When As2Se3 (C2/m) (+2% uniaxial strain along [001], other dimensions held) is calculated with PBE+D3(BJ), the mean NN distance is 2.536 angstrom, the minimum first-shell distance around As is 2.461 angstrom and the longest As–X distance (X = first-shell neighbor) is 2.792 angstrom. When Sn2Si3Ge5 (I-4m2) (-1.6% uniaxial strain along [110]) is calculated with SevenNet-l3i5 (machine-learned potential), the volume per atom is 24.5 Å³/atom.